Computed values

When antiperovskite AlCo3C is calculated with DFT-r2SCAN, the lattice constant a is 3.689 Å, the density is 7.137 g/cm³ and the mean distance to the nearest neighbour is 1.997 Å.
When A-type Y2O3 is calculated with DFT-PBEsol, the hole mass (harmonic mean over directions) is 0.870 m_e.
When a sheet of BN is calculated with DFT-PBEsol, the electron affinity is 1.24 eV.
When L12-ordered Fe3Pt is calculated with LDA (VWN), the net magnetic moment is 2.06 μB per atom. When it is measured, the saturation moment per atom is 2.2 μB (Cu3Au (L1_2) type, ordered, extrapolated to 0 K, magnetization).
We ran DFT-PBEsol on Mo2WZrN4 [P2/m, No. 10] (at 4.5 GPa) and found that its density of states within about 0.2 eV of the Fermi level is 0.434 states/eV per atom.
We ran DFT-r2SCAN on CoRh [Imma, No. 74] (remark: doubtful: it includes the strain energy of another functional's geometry) and found that its formation energy is 0.31 eV per atom.
We ran r2SCAN+rVV10 on Pt2HfCo2 [I4/mmm, No. 139] and found that its density of states within about 0.2 eV of the Fermi level is 0.616 states/eV per atom, its spin polarisation near the Fermi level is -34.46 % and its largest spin moment on one atom is 1.933 μB.
When cubic LaAlO3 [Pm-3m] is calculated with PBEsol+D3(BJ) (remark: doubtful), the hole mass (harmonic mean over directions) is 0.869 m_e.
We ran r2SCAN+D3(BJ) on ordered GaTe0.5Se0.5 [P3m1, No. 156] (at 2 GPa) and found that its change in volume is -5.925 %.
We ran DFT-PBEsol on ordered Ge0.375Si0.625 [Amm2, No. 38] (under biaxial strain of -2% in the (100) plane) (remark: without LO-TO splitting) and found that its highest zone-center phonon frequency is 505 cm⁻¹.
We ran DFT-PBE on ordered Al0.25Ga0.75Sb [P-43m, No. 215] and found that its lattice constant a is 6.220 Å, its density is 4.990 g/cm³ and its mean distance to the nearest neighbour is 2.693 Å.
When CoIrRuW [Pmmm, No. 47] (uniaxial strain ∥ [100]: +0.75%) is calculated with MACE-MPA-0 (machine-learned potential), the energy relative to the unstrained cell is 0.737 meV/atom and the uniaxial stress, positive in tension is 2.396 GPa.
When MnLiF3 [P6_322, No. 182] is calculated with PBE+U, the net magnetic moment is 0.00 μB per atom.
We ran EAM (force field) on Fe [Fm-3m, No. 225] (under biaxial strain of -0.8% in the (001) plane) and found that its energy relative to the unstrained cell is 0.479 meV/atom and its mean in-plane stress, positive in tension is -0.860 GPa.
We ran DFT-PBEsol on TiCaAsCl [Pmm2, No. 25] and found that its formation energy is -1.00 eV per atom.
We ran DFT-PBEsol on FeAgK2F6 [Fm-3m, No. 225] and found that its density is 3.796 g/cm³, its mean distance to the nearest neighbour is 2.196 Å, its lattice constant a is 8.540 Å and its mean distance from the Fe site to its 6 nearest neighbours is 1.940 Å.